Relaxed structures from a DFT study of an adlayer of C2H5 on Al-terminated Ni2Al3(10-11)

They can include metastable forms and reference structures, such as a clean host or a free molecule. Learned potentials proposed many of the starting structures, and made any amorphous part.

A slab (Al60C22H55Ni30), relaxed in rev-vdW-DF2 with the first 50 atoms held:
167
Lattice="11.7163 0 0 -5.5533 10.3166 0 0 0 25" pbc="T T F"
Al 5.361 1.13 6
Al 1.908 3.193 6
Al -1.546 5.256 6
Al 6.716 7.32 6
Al 3.262 9.383 6
Al 2.685 0.572 6.107
Al 8.154 1.882 6.054
Al -0.769 2.635 6.107
Al 4.7 3.946 6.054
Al 7.493 4.698 6.107
Al 1.246 6.009 6.054
Al 4.039 6.762 6.107
Al -2.208 8.072 6.054
Al 0.585 8.825 6.107
Al 6.055 10.136 6.054
Ni 9.837 0.777 7.418
Ni 6.383 2.841 7.418
Ni 2.929 4.904 7.418
Ni -0.524 6.967 7.418
Ni -3.978 9.031 7.418
Ni 7.162 0.221 7.528
Ni 3.708 2.284 7.528
Ni 0.254 4.348 7.528
Ni -3.2 6.411 7.528
Ni 5.063 8.474 7.528
Al 2.598 0.427 8.839
Al -0.856 2.49 8.839
Al 7.407 4.553 8.839
Al 3.953 6.617 8.839
Al 0.499 8.68 8.839
Al 5.391 1.179 8.892
Al 8.184 1.932 8.946
Al 1.937 3.243 8.892
Al 4.73 3.995 8.946
Al -1.517 5.306 8.892
Al 1.276 6.059 8.946
Al 6.746 7.369 8.892
Al -2.178 8.122 8.946
Al 3.292 9.433 8.892
Al 6.085 10.185 8.946
Ni 7.074 0.074 10.257
Ni 3.62 2.138 10.257
Ni 0.166 4.201 10.257
Ni -3.287 6.264 10.257
Ni 4.975 8.328 10.257
Ni 0.945 1.582 10.366
Ni 9.207 3.645 10.366
Ni 5.753 5.708 10.366
Ni 2.299 7.771 10.366
Ni -1.155 9.835 10.366
Al 5.462 1.295 11.605
Al 1.991 3.333 11.633
Al -1.463 5.414 11.619
Al 6.829 7.457 11.646
Al 2.626 0.499 11.747
Al 8.146 1.774 11.71
Al 4.659 3.857 11.707
Al 7.45 4.612 11.747
Al 1.191 5.936 11.713
Al -2.26 8.006 11.688
Al 5.974 10.062 11.73
Al -0.817 2.552 11.782
Al 3.98 6.67 11.751
Al 0.537 8.754 11.768
Al 3.309 9.479 11.844
Ni -1.26 9.685 13.136
Ni 0.861 1.451 13.181
Ni 6.48 2.948 13.224
Ni 9.11 3.494 13.163
Ni 2.984 4.977 13.179
Ni 5.674 5.537 13.163
Ni -0.482 7.086 13.228
Ni 2.176 7.631 13.2
Ni -3.919 9.174 13.235
Ni 9.915 0.871 13.315
Al 5.442 1.13 14.163
Al 1.904 3.255 14.206
Al -1.47 5.257 14.181
Al 6.404 7.572 14.185
Al 2.746 0.559 14.603
Al 7.457 4.734 14.617
Al 3.966 6.633 14.562
Al -2.305 7.931 14.612
Al 3.482 9.257 14.631
Al 8.087 1.761 14.678
Al -0.817 2.674 14.677
Al 4.656 3.86 14.712
Al 1.216 5.947 14.712
Al 0.503 8.787 14.684
Al 6.084 10.214 14.831
H -2.596 5.616 16.297
H 5.704 0.341 16.369
H 4.988 2.108 16.421
H 2.779 2.334 16.404
H 8.84 3.913 16.424
H -3.886 7.4 16.427
H 2.169 8.079 16.413
H -1.153 9.526 16.427
H 1.504 1.161 16.542
C 2.593 1.246 16.506
H 0.777 3.521 16.491
C 8.316 4.87 16.465
H -0.333 5.47 16.514
C 3.946 6.154 16.48
C -2.911 7.916 16.53
C -0.06 9.574 16.522
H 9.177 0.707 16.639
C 8.574 1.622 16.627
H 9.354 2.389 16.649
C -0.193 3.002 16.614
C 5.104 3.196 16.592
H 6.2 3.321 16.597
H 3.619 5.121 16.642
C 0.572 6.096 16.627
H 0.146 7.113 16.642
C 2.835 8.939 16.567
H -3.188 8.98 16.575
H 2.159 9.795 16.573
H 6.012 5.661 16.719
H 0.075 1.952 16.763
H 5.703 7.387 16.819
H 5.155 9.237 16.769
C 6.058 9.853 16.83
H -4.848 9.119 16.897
H 3.188 6.76 16.958
C 5.3 6.4 17.092
H 6.71 1.404 17.802
C 3.116 0.804 17.867
C 7.748 1.736 17.909
C -0.802 3.472 17.94
H -1.144 4.511 17.926
C 7.805 5.063 17.898
H -1.868 6.543 17.917
C -2.291 7.554 17.874
H 4.2 0.901 17.958
H 3.458 3.417 18.04
C 4.553 3.498 17.988
H 1.683 4.803 18.018
C 1.2 5.791 17.986
C 3.416 8.836 17.988
C 0.343 9.276 17.977
H 6.933 4.442 18.119
H 7.516 6.093 18.11
H -1.49 8.235 18.132
H 4.316 8.227 18.09
H -2.704 10.082 18.1
C 11.562 0.257 18.182
H 5.312 6.36 18.196
H 0.512 8.214 18.179
H 10.668 0.878 18.299
H 7.702 2.767 18.266
H 10.066 2.859 18.262
H 4.81 4.502 18.337
H 1.966 6.52 18.271
H 1.249 9.801 18.267
H 0.71 0.902 18.377
H 3.659 9.821 18.395
H 8.589 4.796 18.624
H 8.193 1.153 18.734
H 2.678 1.426 18.667
H 4.964 2.793 18.73
H -0.045 3.39 18.738
H -3.036 7.634 18.685
H 2.672 8.399 18.672
H -0.429 9.624 18.679
H 0.439 5.81 18.785
H 5.989 9.826 18.996

A slab (Al60C22H55Ni30), relaxed in rev-vdW-DF2 with the first 50 atoms held:
167
Lattice="11.7163 0 0 -5.5533 10.3166 0 0 0 25" pbc="T T F"
Al 5.361 1.13 6
Al 1.908 3.193 6
Al -1.546 5.256 6
Al 6.716 7.32 6
Al 3.262 9.383 6
Al 2.685 0.572 6.107
Al 8.154 1.882 6.054
Al -0.769 2.635 6.107
Al 4.7 3.946 6.054
Al 7.493 4.698 6.107
Al 1.246 6.009 6.054
Al 4.039 6.762 6.107
Al -2.208 8.072 6.054
Al 0.585 8.825 6.107
Al 6.055 10.136 6.054
Ni 9.837 0.777 7.418
Ni 6.383 2.841 7.418
Ni 2.929 4.904 7.418
Ni -0.524 6.967 7.418
Ni -3.978 9.031 7.418
Ni 7.162 0.221 7.528
Ni 3.708 2.284 7.528
Ni 0.254 4.348 7.528
Ni -3.2 6.411 7.528
Ni 5.063 8.474 7.528
Al 2.598 0.427 8.839
Al -0.856 2.49 8.839
Al 7.407 4.553 8.839
Al 3.953 6.617 8.839
Al 0.499 8.68 8.839
Al 5.391 1.179 8.892
Al 8.184 1.932 8.946
Al 1.937 3.243 8.892
Al 4.73 3.995 8.946
Al -1.517 5.306 8.892
Al 1.276 6.059 8.946
Al 6.746 7.369 8.892
Al -2.178 8.122 8.946
Al 3.292 9.433 8.892
Al 6.085 10.185 8.946
Ni 7.074 0.074 10.257
Ni 3.62 2.138 10.257
Ni 0.166 4.201 10.257
Ni -3.287 6.264 10.257
Ni 4.975 8.328 10.257
Ni 0.945 1.582 10.366
Ni 9.207 3.645 10.366
Ni 5.753 5.708 10.366
Ni 2.299 7.771 10.366
Ni -1.155 9.835 10.366
Al 5.458 1.272 11.646
Al -1.451 5.429 11.598
Al 6.819 7.47 11.619
Al 3.34 9.543 11.621
Al 8.104 1.803 11.687
Al 4.614 3.872 11.737
Al 1.226 5.895 11.722
Al -2.257 8.003 11.683
Al 0.535 8.722 11.73
Al 6.01 10.063 11.715
Al 2.626 0.493 11.753
Al -0.809 2.549 11.761
Al 7.446 4.628 11.751
Al 3.994 6.679 11.808
Al 1.963 3.28 11.859
Ni 9.107 3.471 13.124
Ni -1.226 9.686 13.128
Ni 9.908 0.874 13.207
Ni 0.84 1.442 13.245
Ni 6.458 2.974 13.224
Ni 5.671 5.531 13.2
Ni -0.47 7.085 13.207
Ni 2.187 7.609 13.175
Ni -3.916 9.126 13.182
Ni 2.973 5 13.338
Al 5.212 1.295 14.222
Al -1.468 5.235 14.154
Al 6.585 7.427 14.18
Al 3.478 9.297 14.171
Al 2.689 0.502 14.579
Al 8.032 1.707 14.589
Al 7.524 4.674 14.618
Al -2.254 7.985 14.621
Al 0.635 8.887 14.568
Al -0.899 2.595 14.663
Al 1.914 3.188 14.677
Al 1.154 5.96 14.727
Al 4.007 6.723 14.74
Al 4.674 3.906 14.797
Al 6.072 10.048 14.766
H -2.228 5.008 16.284
H -3.48 6.674 16.296
H 7.561 0.022 16.367
H 8.667 3.522 16.431
C 8.464 4.605 16.437
H -3.888 8.338 16.416
H -0.784 9.335 16.449
C 7.978 1.034 16.491
H 0.163 4.498 16.519
H 5.719 5.408 16.525
H -0.646 6.037 16.462
C -3.026 7.659 16.453
H -0.118 7.745 16.514
C 0.174 8.801 16.521
C 2.696 0.465 16.569
H 10.712 1.196 16.607
C -0.744 2.259 16.637
H 3.35 2.928 16.633
H 6.298 3.761 16.599
C 0.355 5.58 16.585
H 2.559 7.596 16.551
H 5.822 8.317 16.581
H 9.034 0.865 16.728
H 0.349 2.247 16.683
C 2.344 3.363 16.68
H 2.544 4.44 16.654
C 5.378 4.362 16.653
C 3.442 6.944 16.673
C 5.73 9.414 16.689
H 4.629 9.54 16.704
H 1.803 1.056 16.786
H 4.679 1.362 16.849
H 3.012 5.937 16.757
H -3.141 9.772 16.837
C 3.865 0.898 17.437
H 6.221 1.7 17.62
C 7.311 1.703 17.687
H 7.597 2.743 17.782
C 8.019 5.041 17.843
H 7.357 5.916 17.847
C -1.288 2.821 17.947
C -2.411 7.727 17.853
C 0.793 9.114 17.881
H 4.312 0.062 17.98
H -1.167 3.907 18.038
C 0.825 5.912 18.004
H -1.606 6.996 18.001
C 4.092 7.267 18.019
H 1.847 8.819 17.976
H 9.373 2.602 18.094
C 1.787 3.058 18.076
C 4.858 4.218 18.081
H 5.147 6.965 18.094
H -1.986 8.711 18.07
C 6.269 9.793 18.075
H 0.737 10.17 18.117
H 0.195 0.557 18.221
H 3.575 1.617 18.209
H 3.888 4.696 18.232
H 0.956 6.977 18.157
H 4.043 8.338 18.238
H 1.6 1.996 18.269
H 0.856 3.578 18.281
H 1.778 5.445 18.264
H -4.46 9.358 18.271
H 4.761 3.168 18.381
H 7.476 4.256 18.374
H -2.827 5.281 18.467
H 7.592 1.215 18.636
H -3.167 7.535 18.631
H 0.235 8.605 18.686
H -0.764 2.364 18.804
H 2.498 3.392 18.849
H 5.548 4.688 18.801
H 0.091 5.563 18.754
H 3.554 6.758 18.836
H 5.6 9.42 18.869

A slab (Al60C22H55Ni30), relaxed in rev-vdW-DF2 with the first 50 atoms held:
167
Lattice="11.7163 0 0 -5.5533 10.3166 0 0 0 25" pbc="T T F"
Al 5.361 1.13 6
Al 1.908 3.193 6
Al -1.546 5.256 6
Al 6.716 7.32 6
Al 3.262 9.383 6
Al 2.685 0.572 6.107
Al 8.154 1.882 6.054
Al -0.769 2.635 6.107
Al 4.7 3.946 6.054
Al 7.493 4.698 6.107
Al 1.246 6.009 6.054
Al 4.039 6.762 6.107
Al -2.208 8.072 6.054
Al 0.585 8.825 6.107
Al 6.055 10.136 6.054
Ni 9.837 0.777 7.418
Ni 6.383 2.841 7.418
Ni 2.929 4.904 7.418
Ni -0.524 6.967 7.418
Ni -3.978 9.031 7.418
Ni 7.162 0.221 7.528
Ni 3.708 2.284 7.528
Ni 0.254 4.348 7.528
Ni -3.2 6.411 7.528
Ni 5.063 8.474 7.528
Al 2.598 0.427 8.839
Al -0.856 2.49 8.839
Al 7.407 4.553 8.839
Al 3.953 6.617 8.839
Al 0.499 8.68 8.839
Al 5.391 1.179 8.892
Al 8.184 1.932 8.946
Al 1.937 3.243 8.892
Al 4.73 3.995 8.946
Al -1.517 5.306 8.892
Al 1.276 6.059 8.946
Al 6.746 7.369 8.892
Al -2.178 8.122 8.946
Al 3.292 9.433 8.892
Al 6.085 10.185 8.946
Ni 7.074 0.074 10.257
Ni 3.62 2.138 10.257
Ni 0.166 4.201 10.257
Ni -3.287 6.264 10.257
Ni 4.975 8.328 10.257
Ni 0.945 1.582 10.366
Ni 9.207 3.645 10.366
Ni 5.753 5.708 10.366
Ni 2.299 7.771 10.366
Ni -1.155 9.835 10.366
Al 5.463 1.27 11.643
Al -1.474 5.421 11.627
Al 6.805 7.482 11.622
Al 3.352 9.535 11.615
Al 2.624 0.491 11.748
Al 8.109 1.798 11.681
Al 4.622 3.87 11.74
Al 7.443 4.621 11.743
Al 1.216 5.893 11.736
Al -2.255 7.997 11.697
Al 0.529 8.728 11.733
Al 6.023 10.063 11.706
Al -0.809 2.543 11.751
Al 3.999 6.674 11.798
Al 1.974 3.28 11.854
Ni 9.121 3.471 13.105
Ni -1.24 9.7 13.129
Ni 9.91 0.855 13.197
Ni 0.848 1.451 13.228
Ni 6.467 2.98 13.231
Ni 5.685 5.531 13.216
Ni -0.476 7.089 13.226
Ni 2.199 7.615 13.162
Ni -3.9 9.138 13.209
Ni 2.986 4.995 13.339
Al 5.223 1.29 14.208
Al -1.332 5.173 14.178
Al 6.763 7.337 14.194
Al 3.377 9.344 14.178
Al 2.687 0.599 14.587
Al 8.055 1.746 14.573
Al -0.884 2.588 14.642
Al 7.605 4.703 14.601
Al 0.591 8.802 14.551
Al 1.828 3.287 14.675
Al 4.015 6.692 14.667
Al -2.257 8.03 14.704
Al 6.029 10.042 14.683
Al 4.7 3.891 14.829
Al 1.2 6.002 14.813
H 5.777 0.202 16.244
H -2.104 4.802 16.241
H 2.313 10.262 16.309
H 8.618 3.438 16.406
C 8.542 4.539 16.409
H 5.858 8.22 16.367
H 3.844 8.6 16.402
H -0.877 9.205 16.426
C 0.201 9.421 16.408
C 8.13 1.008 16.453
H 6.415 3.688 16.531
H -3.59 7.069 16.511
H 2.583 7.407 16.549
C 3.679 7.506 16.505
H -4.388 9.101 16.535
C 6.246 9.242 16.54
C 2.761 0.535 16.588
H 9.207 0.982 16.636
H 10.903 1.141 16.578
C -0.666 2.23 16.597
H 0.422 2.324 16.617
H 3.313 3.013 16.615
H 2.595 4.577 16.645
H 5.767 5.308 16.576
C -2.584 7.505 16.649
C 2.335 3.506 16.659
C 5.478 4.245 16.683
H -0.004 5.109 16.746
H -1.93 6.626 16.677
H -0.139 6.849 16.724
H -2.815 9.766 16.685
C 0.6 6.038 16.779
H 1.758 0.865 16.883
H 4.581 1.678 17.049
C 3.814 1.068 17.547
H 6.334 1.398 17.637
C 7.416 1.533 17.691
H 7.573 2.602 17.833
C 8.164 5.016 17.818
H 7.438 5.838 17.839
H 5.368 7.013 17.837
C 4.269 7.05 17.835
H 1.848 9.015 17.827
C 0.756 9.119 17.792
C -1.232 2.76 17.909
C 5.835 9.707 17.939
H 9.427 2.541 18.039
C 1.725 3.183 18.026
H -1.117 3.846 18.017
H 4.759 9.933 18.026
H 4.333 0.257 18.062
C 5.077 4.013 18.144
H 3.913 6.052 18.081
C -2.545 8.104 18.066
H 0.218 0.297 18.231
H 1.48 2.125 18.167
H 0.815 3.744 18.214
C 1.263 6.109 18.162
H 0.314 8.202 18.177
H 3.384 1.684 18.34
H 4.016 4.181 18.334
H 2.026 5.353 18.324
H -1.629 8.664 18.277
H -3.387 8.775 18.275
H 7.733 4.209 18.422
H -2.661 5.354 18.364
H 1.75 7.061 18.361
H 5.3 2.993 18.476
H 0.492 9.902 18.516
H 7.769 1.033 18.608
H 3.965 7.718 18.658
H 6.067 8.942 18.697
H -0.715 2.295 18.766
H 2.419 3.444 18.843
H 5.63 4.689 18.814
H -2.594 7.303 18.82
H 0.503 5.968 18.954

A slab (Al60C24H60Ni30), relaxed in rev-vdW-DF2 with the first 50 atoms held:
174
Lattice="11.7163 0 0 -5.5533 10.3166 0 0 0 25" pbc="T T F"
Al 5.361 1.13 6
Al 1.908 3.193 6
Al -1.546 5.256 6
Al 6.716 7.32 6
Al 3.262 9.383 6
Al 2.685 0.572 6.107
Al 8.154 1.882 6.054
Al -0.769 2.635 6.107
Al 4.7 3.946 6.054
Al 7.493 4.698 6.107
Al 1.246 6.009 6.054
Al 4.039 6.762 6.107
Al -2.208 8.072 6.054
Al 0.585 8.825 6.107
Al 6.055 10.136 6.054
Ni 9.837 0.777 7.418
Ni 6.383 2.841 7.418
Ni 2.929 4.904 7.418
Ni -0.524 6.967 7.418
Ni -3.978 9.031 7.418
Ni 7.162 0.221 7.528
Ni 3.708 2.284 7.528
Ni 0.254 4.348 7.528
Ni -3.2 6.411 7.528
Ni 5.063 8.474 7.528
Al 2.598 0.427 8.839
Al -0.856 2.49 8.839
Al 7.407 4.553 8.839
Al 3.953 6.617 8.839
Al 0.499 8.68 8.839
Al 5.391 1.179 8.892
Al 8.184 1.932 8.946
Al 1.937 3.243 8.892
Al 4.73 3.995 8.946
Al -1.517 5.306 8.892
Al 1.276 6.059 8.946
Al 6.746 7.369 8.892
Al -2.178 8.122 8.946
Al 3.292 9.433 8.892
Al 6.085 10.185 8.946
Ni 7.074 0.074 10.257
Ni 3.62 2.138 10.257
Ni 0.166 4.201 10.257
Ni -3.287 6.264 10.257
Ni 4.975 8.328 10.257
Ni 0.945 1.582 10.366
Ni 9.207 3.645 10.366
Ni 5.753 5.708 10.366
Ni 2.299 7.771 10.366
Ni -1.155 9.835 10.366
Al 4.642 3.878 11.582
Al -1.46 5.428 11.588
Al 6.843 7.453 11.619
Al 8.14 1.749 11.669
Al 7.443 4.588 11.698
Al 1.206 5.912 11.698
Al -2.263 8.026 11.666
Al 0.525 8.723 11.728
Al 5.982 10.065 11.712
Al 2.613 0.496 11.758
Al 5.427 1.235 11.759
Al -0.827 2.52 11.764
Al 1.955 3.277 11.837
Al 3.97 6.69 11.799
Al 3.297 9.467 11.842
Ni 6.499 2.884 13.146
Ni 9.095 3.485 13.104
Ni 5.676 5.55 13.061
Ni 0.862 1.457 13.246
Ni -0.498 7.086 13.167
Ni 2.171 7.619 13.197
Ni -3.955 9.131 13.179
Ni -1.258 9.713 13.159
Ni 9.921 0.819 13.278
Ni 2.918 4.991 13.262
Al -1.456 5.223 14.139
Al 6.258 7.614 14.103
Al 4.596 3.723 14.246
Al 5.325 1.258 14.528
Al 7.404 4.702 14.502
Al -2.355 7.844 14.509
Al 2.648 0.379 14.646
Al 8.175 1.753 14.612
Al -0.849 2.678 14.617
Al 0.521 8.847 14.564
Al 3.559 9.075 14.606
Al 1.874 3.234 14.685
Al 1.134 5.99 14.685
Al 3.998 6.408 14.825
Al 6.054 10.21 14.841
H 6.533 2.496 16.243
H 5.226 3.572 16.199
H 7.776 7.033 16.247
C 5.44 2.481 16.342
H -2.66 5.119 16.319
H 5.773 5.458 16.294
H -1.091 8.909 16.337
H 5.07 0.173 16.371
H 7.321 0.376 16.417
H 8.363 3.547 16.373
C 8.075 4.612 16.388
H -0.467 5.403 16.42
H -0.248 7.107 16.388
H 2.774 7.25 16.416
C -2.995 7.589 16.398
H 1.965 8.73 16.414
C -0.131 9.447 16.438
H 9.048 0.427 16.474
C 8.161 1.076 16.535
H 3.442 3.611 16.525
C 0.318 6.179 16.536
C 2.981 8.334 16.513
H -3.315 8.634 16.477
C 2.553 0.676 16.621
H 3.256 1.514 16.619
C -0.754 2.606 16.631
C 2.357 3.712 16.642
H 2.228 4.802 16.59
C 4.951 6.124 16.583
H 1.571 1.165 16.654
H 10.433 1.651 16.711
H 0.304 2.334 16.732
H 5.455 7.103 16.695
H 5.11 9.049 16.721
H 6.813 8.986 16.815
C 5.982 9.702 16.796
C 7.444 4.937 17.737
C -2.369 7.194 17.732
C 5.099 2.175 17.801
C -1.133 3.451 17.837
H 7.151 5.986 17.831
H -2.069 6.144 17.785
H 9.526 3.68 17.881
H 6.542 4.348 17.909
H -0.603 4.398 17.898
C 0.41 9.259 17.851
C -2.803 10.239 17.931
C 8.104 1.652 17.958
H 7.657 2.642 18.03
C 4.418 5.695 17.951
C 0.825 6.134 17.974
H -1.479 7.78 17.961
C 3.428 8.582 17.959
H -1.872 9.692 17.957
H 1.324 9.823 18.024
H 5.352 1.148 18.067
H 4.052 2.323 18.051
C 2.025 3.259 18.069
H 4.421 4.607 18.057
H 3.393 6.021 18.144
H 1.69 6.78 18.127
H 0.639 8.224 18.067
C 11.473 0.079 18.163
H 4.408 8.163 18.2
H -3.596 9.525 18.155
H 3.467 9.647 18.193
H 0.499 0.87 18.302
H 2.244 2.211 18.254
H 0.982 3.383 18.345
H 1.136 5.147 18.291
H 10.499 0.533 18.358
H 9.101 1.728 18.395
H 5.672 2.817 18.486
H 7.526 1.013 18.641
H 8.132 4.726 18.574
H -3.078 7.372 18.56
H -0.3 9.588 18.626
H 0.045 6.449 18.688
H 2.721 8.141 18.679
H 2.781 0.614 18.793
H -0.898 2.899 18.768
H 2.616 3.837 18.801
H 5.041 6.094 18.77
H 6.079 9.656 18.969

A slab (Al60C24H60Ni30), relaxed in rev-vdW-DF2 with the first 50 atoms held:
174
Lattice="11.7163 0 0 -5.5533 10.3166 0 0 0 25" pbc="T T F"
Al 5.361 1.13 6
Al 1.908 3.193 6
Al -1.546 5.256 6
Al 6.716 7.32 6
Al 3.262 9.383 6
Al 2.685 0.572 6.107
Al 8.154 1.882 6.054
Al -0.769 2.635 6.107
Al 4.7 3.946 6.054
Al 7.493 4.698 6.107
Al 1.246 6.009 6.054
Al 4.039 6.762 6.107
Al -2.208 8.072 6.054
Al 0.585 8.825 6.107
Al 6.055 10.136 6.054
Ni 9.837 0.777 7.418
Ni 6.383 2.841 7.418
Ni 2.929 4.904 7.418
Ni -0.524 6.967 7.418
Ni -3.978 9.031 7.418
Ni 7.162 0.221 7.528
Ni 3.708 2.284 7.528
Ni 0.254 4.348 7.528
Ni -3.2 6.411 7.528
Ni 5.063 8.474 7.528
Al 2.598 0.427 8.839
Al -0.856 2.49 8.839
Al 7.407 4.553 8.839
Al 3.953 6.617 8.839
Al 0.499 8.68 8.839
Al 5.391 1.179 8.892
Al 8.184 1.932 8.946
Al 1.937 3.243 8.892
Al 4.73 3.995 8.946
Al -1.517 5.306 8.892
Al 1.276 6.059 8.946
Al 6.746 7.369 8.892
Al -2.178 8.122 8.946
Al 3.292 9.433 8.892
Al 6.085 10.185 8.946
Ni 7.074 0.074 10.257
Ni 3.62 2.138 10.257
Ni 0.166 4.201 10.257
Ni -3.287 6.264 10.257
Ni 4.975 8.328 10.257
Ni 0.945 1.582 10.366
Ni 9.207 3.645 10.366
Ni 5.753 5.708 10.366
Ni 2.299 7.771 10.366
Ni -1.155 9.835 10.366
Al 4.637 3.875 11.611
Al -1.449 5.432 11.573
Al 6.842 7.455 11.623
Al 5.433 1.242 11.73
Al 8.146 1.747 11.654
Al 7.441 4.592 11.695
Al 1.213 5.912 11.699
Al -2.268 8.031 11.669
Al 0.523 8.722 11.732
Al 5.981 10.069 11.708
Al 2.615 0.502 11.758
Al -0.825 2.528 11.765
Al 1.954 3.285 11.836
Al 3.975 6.688 11.807
Al 3.295 9.463 11.833
Ni 6.498 2.888 13.127
Ni 9.084 3.472 13.098
Ni 5.684 5.548 13.08
Ni 0.861 1.476 13.249
Ni -0.509 7.081 13.163
Ni 2.165 7.613 13.197
Ni -3.956 9.148 13.176
Ni -1.262 9.716 13.174
Ni 9.91 0.806 13.268
Ni 2.935 4.988 13.285
Al -1.512 5.238 14.12
Al 6.254 7.631 14.105
Al 4.638 3.736 14.326
Al 5.289 1.273 14.461
Al 7.42 4.696 14.507
Al -2.357 7.866 14.517
Al 8.107 1.685 14.564
Al -0.913 2.63 14.607
Al 0.515 8.822 14.579
Al 3.57 9.041 14.594
Al 2.635 0.388 14.659
Al 1.942 3.217 14.675
Al 1.115 5.982 14.672
Al 6.052 10.223 14.828
Al 4.02 6.404 14.862
H 6.51 2.396 16.203
H 5.444 3.702 16.198
H 7.73 7.059 16.228
H 5.9 0.35 16.331
C 5.43 2.584 16.293
H -2.655 5.139 16.314
H 5.881 5.534 16.337
H -1.028 9.6 16.336
H 8.317 0.07 16.399
H 8.417 3.546 16.361
H 0.264 3.792 16.414
C 8.098 4.601 16.396
H -0.696 5.624 16.361
H 2.805 7.148 16.44
H -0.176 7.253 16.358
C -3.064 7.654 16.383
H 1.972 8.604 16.433
H -3.424 8.687 16.447
C 0.069 9.599 16.441
C 8.433 1.156 16.511
H 9.526 1.287 16.501
C -0.521 3.044 16.54
H 3.514 3.826 16.534
C 0.221 6.234 16.502
C 3.002 8.238 16.517
C 2.56 0.729 16.636
H 3.298 1.536 16.625
C 2.422 3.791 16.628
H 2.172 4.862 16.562
C 5.021 6.155 16.608
H 1.602 1.264 16.665
H 0.043 2.116 16.724
H 5.467 7.164 16.704
H 4.989 9.268 16.703
C 5.921 9.831 16.8
H 6.674 9.037 16.909
C 5.013 2.291 17.732
C -2.434 7.29 17.718
C -1.268 3.406 17.817
C 7.505 4.893 17.769
H -2.141 6.241 17.79
H 4.95 1.221 17.932
C 7.892 1.512 17.894
H 9.484 2.931 17.924
H -1.427 4.485 17.903
H 7.217 5.941 17.897
C 0.663 6.064 17.948
H -1.54 7.879 17.913
C 0.431 9.245 17.886
H 7.726 2.579 18.047
H 4.058 2.716 17.998
H 6.607 4.303 17.959
C 4.495 5.723 17.979
C 3.474 8.505 17.953
H -1.909 9.73 18.011
C -2.834 10.295 17.953
C 11.385 0.285 18.12
H 6.947 1.023 18.098
C 2.081 3.329 18.051
H 4.557 4.642 18.111
H 3.448 5.994 18.149
H 0.294 8.192 18.109
H 1.462 9.48 18.132
H 10.462 0.865 18.196
H 0.768 5.022 18.224
H 1.622 6.551 18.158
H 4.482 8.141 18.165
H -3.645 9.595 18.162
H 3.477 9.574 18.185
H 0.494 0.984 18.297
H 2.411 2.32 18.28
H 1.014 3.318 18.258
H 5.738 2.707 18.445
H 8.223 4.658 18.573
H -3.131 7.485 18.552
H -0.182 9.804 18.611
H 8.581 1.185 18.693
H -0.689 3.109 18.71
H -0.076 6.476 18.655
H 2.805 8.023 18.684
H 2.74 0.677 18.811
H 2.542 3.997 18.798
H 5.081 6.172 18.799
H 5.835 9.897 18.972
